Computed values

## InGaTlSb₃ (space group #44)
PBEsol results
E_f: 0.01 eV atom⁻¹

## HfZr₃C₃N (space group #160), +2.4% biaxial strain in the (0001) plane
r²SCAN results
lattice strain perpendicular to the (0001) planes: -1.168 %

## La₂S₂Se (space group #164)
PBE+D3(BJ) results
average electron effective mass: 0.78 mₑ

## PtCo2Ni (space group P3m1)
PW91 results
electronic DOS in a window of about ±0.2 eV centered on the Fermi energy: 0.902 states/eV per atom
mean Fermi speed: 3.513 10⁵ m/s
electron spin polarization in an energy window around EF: -62.27 %
max. atomic spin moment ms: 1.797 μB

## Sb₂SSeI₂, two-dimensional (2D) nanosheet, -3% biaxial strain in its plane
PBE+D3(BJ) results
average electron effective mass: 0.51 mₑ

## CsLaNF (space group #160), -3% uniaxial strain along [11-20]
CHGNet 0.3.0 (machine-learned potential) results
volume: 22.8 A^3/atom

## HfZrI4Cl4 (space group P2), on the lattice of HfZrBr4Cl4
PBE0 results
theoretical Eg: 3.07 eV

## PbSiBi₂ (space group #156)
LAK results
remark: doubtful
electronic DOS in a window of about ±0.2 eV centered on the Fermi energy: 0.214 states/eV per atom

## HfMn₆SiP₃ (space group #187)
PBE results
total magnetic moment per atom: 0.71 μB/atom

## TiTaS₄ (space group #164)
rev-vdW-DF2 results
remark: without LO-TO splitting
ω_max(Γ): 393 cm-1

## PbMg₄Se₅ (space group #44), on the lattice of PbCd4Se5
LDA results
average nearest-neighbor distance: 2.625 angstrom
average Mg-site bond length (4 nearest neighbors): 2.605 angstrom

## ordered Hf₀.₇₅Zr₀.₂₅N (space group #221)
r²SCAN results
electronic DOS in a window of about ±0.2 eV centered on the Fermi energy: 0.311 states/eV per atom

## La₂FeAlO₆ (space group #225), at 6 GPa
PBE results
max. atomic spin moment ms: 3.989 μB

## ordered Hf₀.₇₅Zr₀.₂₅S₂ (space group #12)
HSE06@PBE results
theoretical Eg: 1.68 eV

## Cd₅ZnS₅Se (space group #3), -3% uniaxial strain along [001]
Stillinger-Weber (force field) results
strain energy Es: 5.893 meV/atom
uniaxial stress σ (positive in tension): -2.543 GPa

## ordered Sn₀.₅Ge₀.₅ (space group #186)
PET-OMat-S (machine-learned potential) results
volume: 30.1 A^3/atom

## InB₇N₈ (space group #38), at 1 GPa
rev-vdW-DF2 results
remark: doubtful: the gap is so narrow that the bands may be inverted
mh* (harmonic average over directions): 1.054 mₑ

## Li₂TaNbO₆ (space group #148), +1.6% biaxial strain in the (0001) plane
PBEsol results
volume: 10.8 A^3/atom

## GeSi2 (space group P-3m1), -2.4% biaxial strain in the (0001) plane
GW (G₀W₀@PBE) results
theoretical Eg: 0.58 eV

## LiTi2Se4 (space group Fd-3m)
MACE-MPA-0 (machine-learned potential) results
softest optical mode frequency at q = 0 (negative if unstable): -36.31 cm-1

## Hf₄PtSi₃ (space group #6)
PBE results
volume: 17.9 A^3/atom

## ordered Si₀.₅Ge₀.₅ (space group #25)
GFN1-xTB (tight binding) results
volume: 23.2 A^3/atom

## Zr₃Ti₃In₂C₂ (space group #115), +2.25% biaxial strain in the (001) plane, other dimensions held
PBE results
average nearest-neighbor distance: 2.399 angstrom
shortest center-to-vertex distance in the Zr coordination polyhedron: 2.262 angstrom
maximum distance from Zr to its first-shell neighbors: 2.282 angstrom

## ZrSiS (space group #129), +2.4% biaxial strain in the (001) plane, other dimensions held
PBEsol results
strain energy Es: 19.21 meV/atom
mean in-plane normal stress in the tension-positive convention: 7.639 GPa